First-principles data

Ca2InSi2 (space group Cmmm) by r2SCAN → electron occupation of the 5s subshell per indium atom 1.5, E<sub>F</sub>-referenced center of mass of the occupied In 5s partial DOS -5.18 eV, electron occupation of the 5p subshell per indium atom 2.5, E<sub>F</sub>-referenced center of mass of the occupied In 5p partial DOS -2.01 eV, electron occupation of the 3p subshell per silicon atom 3.4, E<sub>F</sub>-referenced center of mass of the occupied Si 3p partial DOS -3.15 eV